Simulation summary

gas-phase dissociative ionization e⁻ + Si(OMe)3(OPh) → Si(OMe)3⁺ + OPh + 2 e⁻ / B2GP-PLYP-D3(BJ)//ωB97X-D3(BJ) (remark: not checked against measurements; spin-contaminated) / thermochemical threshold at 0 K 10.72 eV
gas-phase dissociative ionization e⁻ + SH(NMe2) → S(NMe2) + H⁺ + 2 e⁻ / PBE0-D3(BJ)//ωB97X-D3(BJ) (remark: not checked against measurements) / thermochemical threshold at 0 K 16.42 eV